## gas-phase ligand-exchange reaction Ni(CH<sub>3</sub>)Cl + Al(CH<sub>3</sub>)<sub>3</sub> → Ni(CH<sub>3</sub>)<sub>2</sub> + Al(CH<sub>3</sub>)<sub>2</sub>Cl
transition-state theory with Eckart tunneling on ωB97M-V//ωB97X-D3(BJ) results
remark: not checked against measurements; overstated, as the saddle lies below the reactants
log10 of the rate constant in cm³ molecule⁻¹ s⁻¹ (100 °C, high-pressure limit): -10.5
log10 of the rate constant in cm³ molecule⁻¹ s⁻¹ (200 °C, high-pressure limit): -11.3
log10 of the rate constant in cm³ molecule⁻¹ s⁻¹ (300 °C, high-pressure limit): -11.8
log10 of the rate constant in cm³ molecule⁻¹ s⁻¹ (400 °C, high-pressure limit): -12.1

## gas-phase ligand-exchange reaction GeH<sub>4</sub> + AlI<sub>3</sub> → GeH<sub>3</sub>I + AlHI<sub>2</sub>
transition-state theory with Eckart tunneling on PW6B95-D3(BJ)//ωB97X-D3(BJ) results
remark: not checked against measurements
log10 of the rate constant in cm³ molecule⁻¹ s⁻¹ (100 °C, high-pressure limit): -24.0
log10 of the rate constant in cm³ molecule⁻¹ s⁻¹ (200 °C, high-pressure limit): -21.7
log10 of the rate constant in cm³ molecule⁻¹ s⁻¹ (300 °C, high-pressure limit): -20.2
log10 of the rate constant in cm³ molecule⁻¹ s⁻¹ (400 °C, high-pressure limit): -19.1

## the gas-phase protolysis GeCl4 + HN(CH3)2 → GeCl3N(CH3)2 + HCl
transition-state theory with Eckart tunneling on CCSD(T)//ωB97X-D3(BJ) results
remark: the same calculation in ωB97M-V missed its lab check on rates; its basis overbinds saddles with such heavy atoms, so the barrier is probably too low
log10 of the rate constant in cm³ molecule⁻¹ s⁻¹ (100 °C, high-pressure limit): -17.9
log10 of the rate constant in cm³ molecule⁻¹ s⁻¹ (200 °C, high-pressure limit): -17.2
log10 of the rate constant in cm³ molecule⁻¹ s⁻¹ (300 °C, high-pressure limit): -16.8
log10 of the rate constant in cm³ molecule⁻¹ s⁻¹ (400 °C, high-pressure limit): -16.4

## homogeneous gas reaction in which Ir(CH<sub>2</sub>CHCH<sub>2</sub>)(CO)<sub>3</sub> oxidatively adds HI to afford IrH(CH<sub>2</sub>CHCH<sub>2</sub>)I(CO)<sub>3</sub>
transition-state theory with Eckart tunneling on PW6B95-D3(BJ)//ωB97X-D3(BJ) results
remark: the same calculation in ωB97M-V missed its lab check on rates; part of the path wasn't followed, so the barrier may be higher; may be far slower at low pressure
log10 of the rate constant in cm³ molecule⁻¹ s⁻¹ (100 °C, high-pressure limit): -18.5
log10 of the rate constant in cm³ molecule⁻¹ s⁻¹ (200 °C, high-pressure limit): -17.4
log10 of the rate constant in cm³ molecule⁻¹ s⁻¹ (300 °C, high-pressure limit): -16.6
log10 of the rate constant in cm³ molecule⁻¹ s⁻¹ (400 °C, high-pressure limit): -16.1

## gas-phase reaction Ta(NH<sub>2</sub>)<sub>3</sub>I<sub>2</sub> + NH<sub>3</sub> → Ta(NH<sub>2</sub>)<sub>4</sub>I + HI
transition-state theory with Eckart tunneling on CCSD(T)//ωB97X-D3(BJ) results
remark: the same calculation in ωB97M-V missed its lab check on rates; its basis overbinds saddles with such heavy atoms, so the barrier is probably too low
log10 of the rate constant in cm³ molecule⁻¹ s⁻¹ (100 °C, high-pressure limit): -18.3
log10 of the rate constant in cm³ molecule⁻¹ s⁻¹ (200 °C, high-pressure limit): -17.3
log10 of the rate constant in cm³ molecule⁻¹ s⁻¹ (300 °C, high-pressure limit): -16.6
log10 of the rate constant in cm³ molecule⁻¹ s⁻¹ (400 °C, high-pressure limit): -16.1

## the gas-phase protolysis TiCl4 + CH3CH2OH → Ti(CH3CH2O)Cl3 + HCl
transition-state theory with Eckart tunneling on PW6B95-D3(BJ)//ωB97X-D3(BJ) results
remark: the same calculation in ωB97M-V missed its lab check on rates
log10 of the rate constant in cm³ molecule⁻¹ s⁻¹ (100 °C, high-pressure limit): -16.7
log10 of the rate constant in cm³ molecule⁻¹ s⁻¹ (200 °C, high-pressure limit): -16.2
log10 of the rate constant in cm³ molecule⁻¹ s⁻¹ (300 °C, high-pressure limit): -15.9
log10 of the rate constant in cm³ molecule⁻¹ s⁻¹ (400 °C, high-pressure limit): -15.6

## the gas-phase abstraction Cu(acac)2 + Cl → Cu(CH3C(O)CHC(CH2)O)(acac) + HCl, acac: acetylacetonate
transition-state theory with Eckart tunneling on PW6B95-D3(BJ)//ωB97X-D3(BJ) results
remark: not checked against measurements
log10 of the rate constant in cm³ molecule⁻¹ s⁻¹ (100 °C, high-pressure limit): -9.4
log10 of the rate constant in cm³ molecule⁻¹ s⁻¹ (200 °C, high-pressure limit): -9.5
log10 of the rate constant in cm³ molecule⁻¹ s⁻¹ (300 °C, high-pressure limit): -9.7
log10 of the rate constant in cm³ molecule⁻¹ s⁻¹ (400 °C, high-pressure limit): -9.8

## gas-phase protolysis Ti(N(CH3)2)4 + CH3CH(CH3)OH → Ti(CH3CH(CH3)O)(N(CH3)2)3 + HN(CH3)2
transition-state theory with Eckart tunneling on r2SCAN-D4//ωB97X-D3(BJ) results
remark: the same calculation in ωB97M-V missed its lab check on rates; overstated, as the saddle lies below the reactants
log10 of the rate constant in cm³ molecule⁻¹ s⁻¹ (100 °C, high-pressure limit): -14.6
log10 of the rate constant in cm³ molecule⁻¹ s⁻¹ (200 °C, high-pressure limit): -15.0
log10 of the rate constant in cm³ molecule⁻¹ s⁻¹ (300 °C, high-pressure limit): -15.2
log10 of the rate constant in cm³ molecule⁻¹ s⁻¹ (400 °C, high-pressure limit): -15.3

## gas-phase reaction Hf(MeCp)2(CH3)2 + SiH3OSiOSiH3 → Hf(Si(CH3)(OSiH3)2)(MeCp)2(CH3), second reactant: a molecular model of a twofold Si, which is a silylene; surface modeled: silica
transition-state theory with Eckart tunneling on r2SCAN-D4//ωB97X-D3(BJ) results
remark: not checked against measurements; overstated, as the saddle lies below the reactants
log10 of the rate constant in cm³ molecule⁻¹ s⁻¹ (100 °C, high-pressure limit): -14.4
log10 of the rate constant in cm³ molecule⁻¹ s⁻¹ (200 °C, high-pressure limit): -14.9
log10 of the rate constant in cm³ molecule⁻¹ s⁻¹ (300 °C, high-pressure limit): -15.2
log10 of the rate constant in cm³ molecule⁻¹ s⁻¹ (400 °C, high-pressure limit): -15.4

## gas-phase reaction between In(CH<sub>3</sub>)<sub>3</sub> and NH<sub>2</sub> yielding In(CH<sub>2</sub>)(CH<sub>3</sub>)<sub>2</sub> and NH<sub>3</sub> by abstraction
transition-state theory with Eckart tunneling on CCSD(T)//ωB97X-D3(BJ) results
remark: this method's rates of abstraction were about tenfold off measurements; its basis overbinds saddles with such heavy atoms, so the barrier is probably too low
log10 of the rate constant in cm³ molecule⁻¹ s⁻¹ (100 °C, high-pressure limit): -15.9
log10 of the rate constant in cm³ molecule⁻¹ s⁻¹ (200 °C, high-pressure limit): -15.5
log10 of the rate constant in cm³ molecule⁻¹ s⁻¹ (300 °C, high-pressure limit): -15.1
log10 of the rate constant in cm³ molecule⁻¹ s⁻¹ (400 °C, high-pressure limit): -14.9

## oxidative addition RhCl(PF3)(g) + HF(g) → RhHClF(PF3)(g)
transition-state theory with Eckart tunneling on ωB97M-V//ωB97X-D3(BJ) results
remark: this method missed its lab check on rates; needs a change of spin, so may be far slower; another path, which needs no crossing of spins, may set the rate; may be far slower at low pressure
log10 of the rate constant in cm³ molecule⁻¹ s⁻¹ (100 °C, singlet path, high-pressure limit): -18.3
log10 of the rate constant in cm³ molecule⁻¹ s⁻¹ (200 °C, singlet path, high-pressure limit): -17.3
log10 of the rate constant in cm³ molecule⁻¹ s⁻¹ (300 °C, singlet path, high-pressure limit): -16.6
log10 of the rate constant in cm³ molecule⁻¹ s⁻¹ (400 °C, singlet path, high-pressure limit): -16.0

## the gas-phase protolysis MoH2Cp2 + (CH3)2NNH2 → MoH(CH3N(CH3)NH)Cp2 + H2
transition-state theory with Eckart tunneling on PBE0-D3(BJ)//ωB97X-D3(BJ) results
remark: the same calculation in ωB97M-V missed its lab check on rates
log10 of the rate constant in cm³ molecule⁻¹ s⁻¹ (100 °C, high-pressure limit): -50.9
log10 of the rate constant in cm³ molecule⁻¹ s⁻¹ (200 °C, high-pressure limit): -43.4
log10 of the rate constant in cm³ molecule⁻¹ s⁻¹ (300 °C, high-pressure limit): -38.5
log10 of the rate constant in cm³ molecule⁻¹ s⁻¹ (400 °C, high-pressure limit): -35.0

## gas-phase reaction Ti(CH<sub>3</sub>)Cl<sub>3</sub> + CH<sub>3</sub>OH → Ti(CH<sub>3</sub>O)(CH<sub>3</sub>)Cl<sub>2</sub> + HCl
transition-state theory with Eckart tunneling on PW6B95-D3(BJ)//ωB97X-D3(BJ) results
remark: the same calculation in ωB97M-V missed its lab check on rates
log10 of the rate constant in cm³ molecule⁻¹ s⁻¹ (100 °C, high-pressure limit): -17.0
log10 of the rate constant in cm³ molecule⁻¹ s⁻¹ (200 °C, high-pressure limit): -16.4
log10 of the rate constant in cm³ molecule⁻¹ s⁻¹ (300 °C, high-pressure limit): -16.0
log10 of the rate constant in cm³ molecule⁻¹ s⁻¹ (400 °C, high-pressure limit): -15.6

## the gas-phase abstraction AlH(CH3)2 + O → AlH(CH2)(CH3) + OH
transition-state theory with Eckart tunneling on r2SCAN-D4//ωB97X-D3(BJ) results
remark: in ωB97M-V at 300 °C it's limited by collisions, so only an upper bound; overstated, as the saddle lies below the reactants; the pair may be trapped as a complex
log10 of the rate constant in cm³ molecule⁻¹ s⁻¹ (100 °C, high-pressure limit): -9.2
log10 of the rate constant in cm³ molecule⁻¹ s⁻¹ (200 °C, high-pressure limit): -9.2
log10 of the rate constant in cm³ molecule⁻¹ s⁻¹ (300 °C, high-pressure limit): -9.1
log10 of the rate constant in cm³ molecule⁻¹ s⁻¹ (400 °C, high-pressure limit): -9.1

## gas-phase protolysis Nb((CH3)3CN)(N(CH3)2)3 + CH3CH(CH3)OH → Nb(CH3CH(CH3)O)((CH3)3CN)(N(CH3)2)2 + HN(CH3)2
transition-state theory with Eckart tunneling on PW6B95-D3(BJ)//ωB97X-D3(BJ) results
remark: the same calculation in ωB97M-V missed its lab check on rates; overstated, as the saddle lies below the reactants
log10 of the rate constant in cm³ molecule⁻¹ s⁻¹ (100 °C, high-pressure limit): -13.7
log10 of the rate constant in cm³ molecule⁻¹ s⁻¹ (200 °C, high-pressure limit): -14.2
log10 of the rate constant in cm³ molecule⁻¹ s⁻¹ (300 °C, high-pressure limit): -14.6
log10 of the rate constant in cm³ molecule⁻¹ s⁻¹ (400 °C, high-pressure limit): -14.8

## gas-phase ligand exchange Ni(EtCp)2 + Al(CH3)3 → Ni(EtCp)(CH3) + Al(EtCp)(CH3)2
transition-state theory with Eckart tunneling on PW6B95-D3(BJ)//ωB97X-D3(BJ) results
remark: not checked against measurements
log10 of the rate constant in cm³ molecule⁻¹ s⁻¹ (100 °C, high-pressure limit): -23.1
log10 of the rate constant in cm³ molecule⁻¹ s⁻¹ (200 °C, high-pressure limit): -20.0
log10 of the rate constant in cm³ molecule⁻¹ s⁻¹ (300 °C, high-pressure limit): -18.4
log10 of the rate constant in cm³ molecule⁻¹ s⁻¹ (400 °C, high-pressure limit): -17.9

## gas-phase reaction BClI<sub>2</sub> + HI → BI<sub>3</sub> + HCl
transition-state theory with Eckart tunneling on CCSD(T)//ωB97X-D3(BJ) results
remark: the same calculation in ωB97M-V missed its lab check on rates; its basis overbinds saddles with such heavy atoms, so the barrier is probably too low
log10 of the rate constant in cm³ molecule⁻¹ s⁻¹ (100 °C, high-pressure limit): -27.3
log10 of the rate constant in cm³ molecule⁻¹ s⁻¹ (200 °C, high-pressure limit): -24.4
log10 of the rate constant in cm³ molecule⁻¹ s⁻¹ (300 °C, high-pressure limit): -22.5
log10 of the rate constant in cm³ molecule⁻¹ s⁻¹ (400 °C, high-pressure limit): -21.1

## gas-phase reaction SiCl(CH<sub>3</sub>)(NH<sub>2</sub>)<sub>2</sub> + NH<sub>3</sub> → SiCl(NH<sub>2</sub>)<sub>3</sub> + CH<sub>4</sub>
transition-state theory with Eckart tunneling on PW6B95-D3(BJ)//ωB97X-D3(BJ) results
remark: the same calculation in ωB97M-V missed its lab check on rates
log10 of the rate constant in cm³ molecule⁻¹ s⁻¹ (100 °C, high-pressure limit): -36.3
log10 of the rate constant in cm³ molecule⁻¹ s⁻¹ (200 °C, high-pressure limit): -31.9
log10 of the rate constant in cm³ molecule⁻¹ s⁻¹ (300 °C, high-pressure limit): -28.9
log10 of the rate constant in cm³ molecule⁻¹ s⁻¹ (400 °C, high-pressure limit): -26.8

## the gas-phase ligand exchange PtCl2(CO)2 + Al(C2H5)3 → Pt(C2H5)Cl(CO)2 + Al(C2H5)2Cl
transition-state theory with Eckart tunneling on r2SCAN-D4//ωB97X-D3(BJ) results
remark: not checked against measurements; overstated, as the saddle lies below the reactants
log10 of the rate constant in cm³ molecule⁻¹ s⁻¹ (100 °C, high-pressure limit): -15.1
log10 of the rate constant in cm³ molecule⁻¹ s⁻¹ (200 °C, high-pressure limit): -15.4
log10 of the rate constant in cm³ molecule⁻¹ s⁻¹ (300 °C, high-pressure limit): -15.5
log10 of the rate constant in cm³ molecule⁻¹ s⁻¹ (400 °C, high-pressure limit): -15.6

## the gas-phase protolysis SiH(CH3)3 + HBr → SiHBr(CH3)2 + CH4
transition-state theory with Eckart tunneling on ωB97M-V//ωB97X-D3(BJ) results
remark: this method missed its lab check on rates
log10 of the rate constant in cm³ molecule⁻¹ s⁻¹ (100 °C, high-pressure limit): -32.5
log10 of the rate constant in cm³ molecule⁻¹ s⁻¹ (200 °C, high-pressure limit): -28.4
log10 of the rate constant in cm³ molecule⁻¹ s⁻¹ (300 °C, high-pressure limit): -25.7
log10 of the rate constant in cm³ molecule⁻¹ s⁻¹ (400 °C, high-pressure limit): -23.8

## the gas-phase protolysis SiFI3 + HI → SiI4 + HF
transition-state theory with Eckart tunneling on PBE0-D3(BJ)//ωB97X-D3(BJ) results
remark: the same calculation in ωB97M-V missed its lab check on rates
log10 of the rate constant in cm³ molecule⁻¹ s⁻¹ (100 °C, high-pressure limit): -37.2
log10 of the rate constant in cm³ molecule⁻¹ s⁻¹ (200 °C, high-pressure limit): -32.2
log10 of the rate constant in cm³ molecule⁻¹ s⁻¹ (300 °C, high-pressure limit): -28.9
log10 of the rate constant in cm³ molecule⁻¹ s⁻¹ (400 °C, high-pressure limit): -26.5

## the gas-phase ligand exchange MoBr4 + SiH2Cl2 → MoHBr3 + SiHBrCl2
transition-state theory with Eckart tunneling on r2SCAN-D4//ωB97X-D3(BJ) results
remark: not checked against measurements; part of the path wasn't followed, so the barrier may be higher
log10 of the rate constant in cm³ molecule⁻¹ s⁻¹ (100 °C, high-pressure limit): -27.5
log10 of the rate constant in cm³ molecule⁻¹ s⁻¹ (200 °C, high-pressure limit): -24.8
log10 of the rate constant in cm³ molecule⁻¹ s⁻¹ (300 °C, high-pressure limit): -23.0
log10 of the rate constant in cm³ molecule⁻¹ s⁻¹ (400 °C, high-pressure limit): -21.7

## gas-phase protolysis NbH3Cp2 + HI → NbH2Cp2I + H2
transition-state theory with Eckart tunneling on PBE0-D3(BJ)//ωB97X-D3(BJ) results
remark: the same calculation in ωB97M-V missed its lab check on rates
log10 of the rate constant in cm³ molecule⁻¹ s⁻¹ (100 °C, high-pressure limit): -17.7
log10 of the rate constant in cm³ molecule⁻¹ s⁻¹ (200 °C, high-pressure limit): -16.6
log10 of the rate constant in cm³ molecule⁻¹ s⁻¹ (300 °C, high-pressure limit): -15.8
log10 of the rate constant in cm³ molecule⁻¹ s⁻¹ (400 °C, high-pressure limit): -15.2

## the gas-phase protolysis WOF4 + PH3 → WO(PH2)F3 + HF
transition-state theory with Eckart tunneling on CCSD(T)//ωB97X-D3(BJ) results
remark: the same calculation in ωB97M-V missed its lab check on rates; its basis overbinds saddles with such heavy atoms, so the barrier is probably too low
log10 of the rate constant in cm³ molecule⁻¹ s⁻¹ (100 °C, high-pressure limit): -29.9
log10 of the rate constant in cm³ molecule⁻¹ s⁻¹ (200 °C, high-pressure limit): -26.4
log10 of the rate constant in cm³ molecule⁻¹ s⁻¹ (300 °C, high-pressure limit): -24.1
log10 of the rate constant in cm³ molecule⁻¹ s⁻¹ (400 °C, high-pressure limit): -22.4

## gas-phase reaction W(NH<sub>2</sub>)<sub>3</sub>Cl<sub>3</sub> + NH<sub>3</sub> → W(NH<sub>2</sub>)<sub>4</sub>Cl<sub>2</sub> + HCl
transition-state theory with Eckart tunneling on PW6B95-D3(BJ)//ωB97X-D3(BJ) (ωB97X-V for some structures) results
remark: the same calculation in ωB97M-V missed its lab check on rates
log10 of the rate constant in cm³ molecule⁻¹ s⁻¹ (100 °C, high-pressure limit): -18.0
log10 of the rate constant in cm³ molecule⁻¹ s⁻¹ (200 °C, high-pressure limit): -16.9
log10 of the rate constant in cm³ molecule⁻¹ s⁻¹ (300 °C, high-pressure limit): -16.2
log10 of the rate constant in cm³ molecule⁻¹ s⁻¹ (400 °C, high-pressure limit): -15.7

## gas-phase ligand-exchange reaction AlF<sub>3</sub> + SiH(CH<sub>3</sub>)<sub>3</sub> → AlHF<sub>2</sub> + SiF(CH<sub>3</sub>)<sub>3</sub>
transition-state theory with Eckart tunneling on PW6B95-D3(BJ)//ωB97X-D3(BJ) results
remark: not checked against measurements
log10 of the rate constant in cm³ molecule⁻¹ s⁻¹ (100 °C, high-pressure limit): -15.2
log10 of the rate constant in cm³ molecule⁻¹ s⁻¹ (200 °C, high-pressure limit): -15.0
log10 of the rate constant in cm³ molecule⁻¹ s⁻¹ (300 °C, high-pressure limit): -14.8
log10 of the rate constant in cm³ molecule⁻¹ s⁻¹ (400 °C, high-pressure limit): -14.7

## gas-phase abstraction Ru(PhEt)(chd) + F → Ru(cyclo[C(CHCH3)CHCHCHCHCH])(chd) + HF, PhEt: ethylbenzene, chd: 1,3-cyclohexadiene
transition-state theory with Eckart tunneling on r2SCAN-D4//ωB97X-D3(BJ) results
remark: not checked against measurements; in ωB97M-V at 300 °C it's limited by collisions, so only an upper bound; overstated, as the saddle lies below the reactants
log10 of the rate constant in cm³ molecule⁻¹ s⁻¹ (100 °C, high-pressure limit): -9.3
log10 of the rate constant in cm³ molecule⁻¹ s⁻¹ (200 °C, high-pressure limit): -9.2
log10 of the rate constant in cm³ molecule⁻¹ s⁻¹ (300 °C, high-pressure limit): -9.2
log10 of the rate constant in cm³ molecule⁻¹ s⁻¹ (400 °C, high-pressure limit): -9.2

## gas-phase reaction of HfI<sub>4</sub> with HN(CH<sub>3</sub>)<sub>2</sub> to form Hf(N(CH<sub>3</sub>)<sub>2</sub>)I3 by proton transfer and HI elimination
transition-state theory with Eckart tunneling on r2SCAN-D4//ωB97X-D3(BJ) results
remark: the same calculation in ωB97M-V missed its lab check on rates
log10 of the rate constant in cm³ molecule⁻¹ s⁻¹ (100 °C, high-pressure limit): -20.4
log10 of the rate constant in cm³ molecule⁻¹ s⁻¹ (200 °C, high-pressure limit): -19.0
log10 of the rate constant in cm³ molecule⁻¹ s⁻¹ (300 °C, high-pressure limit): -18.1
log10 of the rate constant in cm³ molecule⁻¹ s⁻¹ (400 °C, high-pressure limit): -17.4

## gas-phase protolysis Rh(EtCp)(chd) + HBr → Rh(chd)Br + EtCpH, EtCpH: 1-ethylcyclopentadiene, chd: 1,3-cyclohexadiene
transition-state theory with Eckart tunneling on PBE0-D3(BJ)//ωB97X-D3(BJ) results
remark: the same calculation in ωB97M-V missed its lab check on rates
log10 of the rate constant in cm³ molecule⁻¹ s⁻¹ (100 °C, high-pressure limit): -20.7
log10 of the rate constant in cm³ molecule⁻¹ s⁻¹ (200 °C, high-pressure limit): -19.2
log10 of the rate constant in cm³ molecule⁻¹ s⁻¹ (300 °C, high-pressure limit): -18.3
log10 of the rate constant in cm³ molecule⁻¹ s⁻¹ (400 °C, high-pressure limit): -17.6

## the gas-phase protolysis Ir(MeCp)(cod) + N2H4 → Ir(NH2NH)(cod) + MeCpH, MeCpH: 1-methylcyclopentadiene, cod: 1,5-cyclooctadiene
transition-state theory with Eckart tunneling on PW6B95-D3(BJ)//ωB97X-D3(BJ) results
remark: the same calculation in ωB97M-V missed its lab check on rates
log10 of the rate constant in cm³ molecule⁻¹ s⁻¹ (100 °C, high-pressure limit): -33.6
log10 of the rate constant in cm³ molecule⁻¹ s⁻¹ (200 °C, high-pressure limit): -29.7
log10 of the rate constant in cm³ molecule⁻¹ s⁻¹ (300 °C, high-pressure limit): -27.1
log10 of the rate constant in cm³ molecule⁻¹ s⁻¹ (400 °C, high-pressure limit): -25.2

## the gas-phase abstraction Cu(Me-amd) + O → Cu(CH3NC(CH2)NCH3) + OH, Me-amd: N,N'-dimethylacetamidinate
transition-state theory with Eckart tunneling on PBE0-D3(BJ)//ωB97X-D3(BJ) results
remark: not checked against measurements; in ωB97M-V at 300 °C it's limited by collisions, so only an upper bound; overstated, as the saddle lies below the reactants; the pair may be trapped as a complex
log10 of the rate constant in cm³ molecule⁻¹ s⁻¹ (100 °C, high-pressure limit): -9.2
log10 of the rate constant in cm³ molecule⁻¹ s⁻¹ (200 °C, high-pressure limit): -9.2
log10 of the rate constant in cm³ molecule⁻¹ s⁻¹ (300 °C, high-pressure limit): -9.1
log10 of the rate constant in cm³ molecule⁻¹ s⁻¹ (400 °C, high-pressure limit): -9.1

## gas-phase reaction between WOF<sub>4</sub> and GeH<sub>3</sub> yielding WOF<sub>3</sub> and GeH<sub>3</sub>F by abstraction
transition-state theory with Eckart tunneling on r2SCAN-D4//ωB97X-D3(BJ) results
remark: not checked against measurements; strong spin-orbit coupling is left out
log10 of the rate constant in cm³ molecule⁻¹ s⁻¹ (100 °C, high-pressure limit): -13.8
log10 of the rate constant in cm³ molecule⁻¹ s⁻¹ (200 °C, high-pressure limit): -13.5
log10 of the rate constant in cm³ molecule⁻¹ s⁻¹ (300 °C, high-pressure limit): -13.3
log10 of the rate constant in cm³ molecule⁻¹ s⁻¹ (400 °C, high-pressure limit): -13.2